DFT results

| formula | space group | theory | remark | excess enthalpy over a mechanical mixture of C2/m KCl2 and C2/m RbCl2 [meV per atom] |
|---|---|---|---|---|
| triclinic ordered Rb0.75K0.25Cl2 | P1 | r2SCAN | doubtful: it includes the strain energy of another functional's geometry | 3.019 |